First-principles data

bare Si0.5Ge0.5(100), with buckled dimers (p(2×2)), C atom (bonded to H and 2 C; C-C 1.37 to 1.43 Å) of intact adsorbed Ru(EtCp)2, coverage 0.82 per nm² by PBEsol ΔSCF on r2SCAN+rVV10 geometries (remark: not checked against measurements; one random arrangement of the alloy; partly dissociated, with a bond stretched by over 18%; less sure, as electrons probably drifted into a level that the hole pulls down) → core-level C 1s binding-energy shift (relative to C bonded to H, 2 C and Ru in gaseous Ru(EtCp)2, 1.43, 1.43 and 2.18 Å from its heavy neighbours) -0.77 eV
α-cristobalite SiO2(101) with 4.9 single silanols per nm², C atom (in C6H16HfN2O; bonded to 3 H and C; one of 2 alike) of the adsorbed product of the step O-Hf(NEtMe)3* + O → O-HfO(NEtMe)2* + NEtMe (earlier: Hf(NEtMe)4 binds at O-H and loses NEtMe as HNEtMe), coverage 0.61 per nm² by HSE06 ΔSCF on r2SCAN+rVV10 geometries (remark: not checked against measurements; the product may have lower forms) → core-level C 1s binding-energy shift (relative to C bonded to 3 H and C in gaseous Hf(NEtMe)4) 0.18 eV
Cl/Si(100)-(2×1) (1 ML, one Cl per dimer atom), C atom (bonded to 3 H and Al; one of 2 alike) of intact adsorbed AlHMe2, coverage 0.85 per nm² by r2SCAN ΔSCF on r2SCAN+rVV10 geometries (remark: not checked against measurements; at best metastable, as a reacted form is lower) → core-level C 1s binding-energy shift (relative to C bonded to 3 H and Al in gaseous AlHMe2) -1.54 eV, initial-state part of the C 1s shift (relative to C bonded to 3 H and Al in gaseous AlHMe2) -0.07 eV, final-state (screening) part of the C 1s shift (relative to C bonded to 3 H and Al in gaseous AlHMe2) -1.47 eV
bare monoclinic-phase HfO₂ (1̄11) substrate, C atom (bonded to H, 2 C and Mg; one of 3 alike) of intact adsorbed MgCp2, coverage 0.76 per nm² by PBEsol ΔSCF on r2SCAN+rVV10 geometries (remark: not checked against measurements; partly dissociated, with a bond stretched by over 18%) → core-level C 1s binding-energy shift (relative to C bonded to H, 2 C and Mg in gaseous MgCp2) -0.71 eV
a-InGaZnO₄ functionalized with OH at 6.9 groups/nm², C atom (in C4H11O3Si; bonded to 2 H, O and C; one of 2 alike) of the adsorbed product of the step O-Si(OEt)3* + H2O → O-Si(OH)(OEt)2* + EtOH (earlier: Si(OEt)4 binds at O-H and loses OEt as EtOH), coverage 0.86 per nm² by PBEsol ΔSCF on r2SCAN+rVV10 geometries (remark: not checked against measurements; one small patch, and a learned potential made the glass; the surface is metastable, as it has a lower form; the product may have lower forms) → core-level C 1s binding-energy shift (relative to C bonded to 2 H, O and C in gaseous Si(OEt)4) -1.17 eV
adsorbate-free Ru (0001) facet, C atom (bonded to 3 H and C; one of 9 alike) of intact adsorbed Ta(NtBu)(NEt2)3, coverage 0.63 per nm² by r2SCAN ΔSCF on r2SCAN+rVV10 geometries (remark: not checked against measurements; a charge-transfer final state, so the main line may lie higher) → core-level C 1s binding-energy shift (relative to C bonded to 3 H and C in gaseous Ta(NtBu)(NEt2)3, a mean over 9 such atoms, after adding the adsorbate-free surface's work function) 0.27 eV, final-state (screening) part of the C 1s shift (relative to C bonded to 3 H and C in gaseous Ta(NtBu)(NEt2)3, a mean over 9 such atoms, after adding the adsorbate-free surface's work function) -1.69 eV
hydroxyl-covered anatase TiO₂(001) with a terminal OH density of 4.7 × 10¹⁴ cm⁻², C atom (in C11H24N3Zr; bonded to 3 H and N; one of 6 alike) of reacted ZrCp(NMe2)3 (turned into C11H24N3Zr (with H from the slab, on O)), coverage 0.78 per nm² by HSE06 ΔSCF on r2SCAN+rVV10 geometries (remark: not checked against measurements; the real surface's full reconstruction is left out; other products may be lower) → core-level C 1s binding-energy shift (relative to C bonded to 3 H and N in gaseous ZrCp(NMe2)3) -0.14 eV
adsorbate-free Mo (110) facet, C atom (bonded to 3 H and C; one of 3 alike) of intact adsorbed tBuNH2, coverage 0.89 per nm² by PBEsol ΔSCF on r2SCAN+rVV10 geometries (remark: not checked against measurements) → core-level C 1s binding-energy shift (relative to C bonded to 3 H and C in gaseous tBuNH2, after adding the adsorbate-free surface's work function) -0.81 eV
adsorbate-free β-Si₃N₄(0001), C atom (bonded to 3 H and Si; one of 3 alike) of intact adsorbed SiMe3(NMe2), coverage 0.67 per nm² by PBEsol ΔSCF on r2SCAN+rVV10 geometries (remark: not checked against measurements; the surface is metastable, as it has a lower form; at best metastable, as a reacted form is lower) → core-level C 1s binding-energy shift (relative to C bonded to 3 H and Si in gaseous SiMe3(NMe2)) 0.41 eV
adsorbate-free β-Ga₂O₃(010), C atom (bonded to 3 H and Si; C-Si 1.85 Å) of intact adsorbed SiMe2(NMe2)2, coverage 0.73 per nm² by r2SCAN ΔSCF on r2SCAN+rVV10 geometries (remark: not checked against measurements; the surface is metastable, as it has a lower form; at best metastable, as a reacted form is lower) → core-level C 1s binding-energy shift (relative to C bonded to 3 H and Si in gaseous SiMe2(NMe2)2) 0.90 eV, initial-state part of the C 1s shift (relative to C bonded to 3 H and Si in gaseous SiMe2(NMe2)2) 1.87 eV, final-state (screening) part of the C 1s shift (relative to C bonded to 3 H and Si in gaseous SiMe2(NMe2)2) -0.97 eV
Ir(111) surface with a 1/4 ML (2×2) oxygen overlayer in fcc hollow sites, C atom (in C7H9; bonded to 2 H and 2 C) of the adsorbed product of the step Ru(EtCp)2 → Ru(EtCp)* + EtCp*, coverage 0.98 per nm² by RPBE ΔSCF on r2SCAN+rVV10 geometries (remark: not checked against measurements; the product may have lower forms) → core-level C 1s binding-energy shift (relative to C bonded to 2 H and 2 C in gaseous Ru(EtCp)2, after adding the adsorbate-free surface's work function) -0.24 eV
4H-SiC (P63mc), O on C's site next to Ti on Si's site, 4H polytype, charge +2, on the C site with 4 Si at 1.88 to 1.90 Å and the Si site with 4 C at 1.88 to 1.89 Å, atom: C with 3 Si at 1.87 to 1.88 Å and 1 Ti at 1.97 Å, 2.0 Å from the defect by HSE06 ΔSCF on r2SCAN geometries (remark: such values missed their lab check) → core-level C 1s binding-energy shift (relative to the same site in the perfect crystal) 0.47 eV, core-level C 1s binding-energy shift (relative to the mean over C's sites in the perfect crystal) 0.45 eV